Calculations on the SnNaN(11-20) surface (P63mc) (thickness t = 5.0 Å) with HSE06@PBE yield a calculated band gap E_g of 1.4 eV.
Calculations on the PdPtK4(11-20) surface (R-3m) (thickness t = 8.0 Å) with vdW-DF yield an IP of 2.5 eV.
Calculations on the NiFeBeSi(110) surface (F-43m) (thickness t = 3.8 Å) with GGA-PBEsol (remark: doubtful) yield a γ_surf of 2.5 J/m2.
Calculations on a neutral Ga vacancy (site 2 of 5) in Ga5AlN4P2 (P3m1) (36-atom cell) with PW91 (remark: doubtful) yield a near-Fermi-level density of states (DOS, window half-width ≈ 0.4 eV) of 0.183 states/eV per atom.
With LAK, we obtain for NbP (I41md) a cell volume per atom of 16 Å³ per atom.
With MACE-MPA-0 (machine-learned potential), we obtain for a neutral Cd vacancy (next to 4 Se) in Cd2SeS (P-4m2) (24-atom cell, from the pure elements) an E_form of 2.9 eV.
With PBEsol+D3(BJ), we obtain for orthorhombic tridymite (SiO2) (C2221) a calculated band gap E_g of 5.5 eV. In experiments on SiO2 (amorphous, fused silica), the band gap is 9.0 eV (298 K).
With GGA-PBE, we obtain for the (110) surface of PtAu (P4/mmm) (12.1 Å film) a γ_surf of 1.3 J/m2.
Calculations on a (110)-oriented slab of InAs (roughly 9 Å in thickness, outermost As sites occupied by Sb) with GGA-PBE yield a calculated band gap E_g of 0.7 eV.
Calculations on Ga3InP4 (R3m) with PBE+D3 yield a calculated widest band gap in the vicinity of the Fermi level of 0.836 eV and a calculated energy gap between occupied and unoccupied states of 0.836 eV.
Calculations on a Sn_{Sb} center in PtSrSb (P-6m2) ((0001) biaxial strain ε_∥ = +0.75% (ordered-cell indexing), 25% Sn) with AM05 yield a near-Fermi-level density of states (DOS, window half-width ≈ 0.4 eV) of 0.500 states/eV per atom.
With LDA, we obtain for CuMgClBr3 (Cm) a calculated band gap E_g of 0.0 eV.